## Fe2AlB2 (Cmmm), +3.6% uniaxial strain along [100], other dimensions held
PBEsol+DMFT results
largest long-lived d-shell local moment in the paramagnetic state: 0.760 Bohr magnetons
maximum instantaneous local moment of a d shell: 1.817 Bohr magnetons
ratio of the quasiparticle effective mass to the band mass: 2.273

## Sc$_{2}$NiGa (P4/mmm, tetragonal)
PBEsol+DMFT results
largest long-lived d-shell local moment in the paramagnetic state: 0.097 Bohr magnetons
maximum instantaneous local moment of a d shell: 1.032 Bohr magnetons
ratio of the quasiparticle effective mass to the band mass: 1.139

## LaNi$_{2}$C$_{4}$ (I4$_{1}$/amd, tetragonal), constrained to the LaNi$_{2}$O$_{4}$ lattice
PBEsol+DMFT results
largest long-lived d-shell local moment in the paramagnetic state: 0.000 Bohr magnetons
maximum instantaneous local moment of a d shell: 0.986 Bohr magnetons
ratio of the quasiparticle effective mass to the band mass: 1.032

## layered perovskite Sr$_{2}$MoO$_{4}$ (I4/mmm, tetragonal), [110]–[001] shear strain: +3.6%
PBEsol+DMFT results
largest long-lived d-shell local moment in the paramagnetic state: 0.838 Bohr magnetons
maximum instantaneous local moment of a d shell: 1.846 Bohr magnetons
ratio of the quasiparticle effective mass to the band mass: 1.988

## Fe$_{5}$PdNi$_{6}$ (Cmmm, orthorhombic), -3% strain applied along the [100] axis
PBEsol+DMFT results
largest long-lived d-shell local moment in the paramagnetic state: 2.359 Bohr magnetons
maximum instantaneous local moment of a d shell: 2.652 Bohr magnetons

## RuCo6Ag3 (P3m1)
PBEsol+DMFT results
largest long-lived d-shell local moment in the paramagnetic state: 1.033 Bohr magnetons
maximum instantaneous local moment of a d shell: 1.693 Bohr magnetons
ratio of the quasiparticle effective mass to the band mass: 2.447

## ScIrNiGe2 (I-4m2)
PBEsol+DMFT results
largest long-lived d-shell local moment in the paramagnetic state: 0.118 Bohr magnetons
maximum instantaneous local moment of a d shell: 0.998 Bohr magnetons
ratio of the quasiparticle effective mass to the band mass: 1.129

## BaNbN$_{2}$O$_{8}$ (P$\bar{3}$m1, trigonal)
PBEsol+DMFT results
largest long-lived d-shell local moment in the paramagnetic state: 0.583 Bohr magnetons
maximum instantaneous local moment of a d shell: 1.468 Bohr magnetons
ratio of the quasiparticle effective mass to the band mass: 1.913

## Ba$_{2}$NiGe$_{2}$O$_{7}$ (P$\bar{4}$2$_{1}$m, tetragonal)
PBEsol+DMFT results
largest long-lived d-shell local moment in the paramagnetic state: 1.927 Bohr magnetons
maximum instantaneous local moment of a d shell: 1.949 Bohr magnetons

## Os$_{2}$Co$_{3}$Ge (P$\bar{3}$m1, trigonal)
PBEsol+DMFT results
largest long-lived d-shell local moment in the paramagnetic state: 0.389 Bohr magnetons
maximum instantaneous local moment of a d shell: 1.464 Bohr magnetons
ratio of the quasiparticle effective mass to the band mass: 1.435

## HfZrVTe$_{6}$ (Cm, monoclinic)
PBEsol+DMFT results
largest long-lived d-shell local moment in the paramagnetic state: 1.878 Bohr magnetons
maximum instantaneous local moment of a d shell: 2.452 Bohr magnetons
ratio of the quasiparticle effective mass to the band mass: 2.610

## double perovskite LiLa$_{2}$RuO$_{6}$, -1% strain applied along the [100] axis
PBEsol+DMFT results
largest long-lived d-shell local moment in the paramagnetic state: 2.317 Bohr magnetons
maximum instantaneous local moment of a d shell: 2.639 Bohr magnetons

## CrFe2Pt (I-4m2)
PBEsol+DMFT results
largest long-lived d-shell local moment in the paramagnetic state: 1.455 Bohr magnetons
maximum instantaneous local moment of a d shell: 2.356 Bohr magnetons
ratio of the quasiparticle effective mass to the band mass: 2.659

## MnRu$_{2}$Ga (R$\bar{3}$m, rhombohedral), ε$_{biax}$ = +0.75% in the (10$\bar{1}$0) plane
PBEsol+DMFT results
largest long-lived d-shell local moment in the paramagnetic state: 2.871 Bohr magnetons
maximum instantaneous local moment of a d shell: 3.190 Bohr magnetons

## HfWMn$_{4}$ (F$\bar{4}$3m, cubic), +4.5% strain along the [111] axis, no transverse cell relaxation
PBEsol+DMFT results
largest long-lived d-shell local moment in the paramagnetic state: 0.942 Bohr magnetons
maximum instantaneous local moment of a d shell: 2.245 Bohr magnetons
ratio of the quasiparticle effective mass to the band mass: 1.797

## RePd$_{2}$Co (I4/mmm, tetragonal), constrained to the MnPd$_{2}$Co lattice
PBEsol+DMFT results
largest long-lived d-shell local moment in the paramagnetic state: 0.417 Bohr magnetons
maximum instantaneous local moment of a d shell: 1.541 Bohr magnetons
ratio of the quasiparticle effective mass to the band mass: 1.327

## LiVTe2 (P63/mmc)
PBEsol+DMFT results
largest long-lived d-shell local moment in the paramagnetic state: 0.355 Bohr magnetons
maximum instantaneous local moment of a d shell: 2.077 Bohr magnetons